Task: estimate the r²SCAN result for Na on Os's site in Os (P63/mmc).
Answer: Bader charge of Na 0.74 e, magnetic moment of Na 0 μB, relaxation volume 2.2 Å³ and shortest Na-Os distance 2.73 Å

Q: What does r²SCAN give for Na$_{\mathrm{Si}}$ in Ni$_3$Si (Pm-3m, #221)?
A: The Bader charge of Na is 0.73 e, the magnetic moment of Na is 0.01 μB, the relaxation volume is 6.2 Å³ and the shortest Na-Ni distance is 2.54 Å.

Task: estimate the r²SCAN result for Na diffusion via vacancies in TiC (Fm-3m, #225) (substitutional on the Ti site, paired with V_Ti).
Answer: Bader charge of Na (in the lowest state) 0.79 e, magnetic moment of Na (in the lowest state) 0 μB, relaxation volume (in the lowest state) 3.3 Å³ and shortest Na-C distance (in the lowest state) 2.29 Å

Q: What does r²SCAN give for Na$_{\mathrm{Zr}}$ in ZrC (Fm-3m, #225)?
A: The Bader charge of Na is 0.80 e, the magnetic moment of Na is 0 μB, the relaxation volume is 2.5 Å³ and the shortest Na-C distance is 2.48 Å.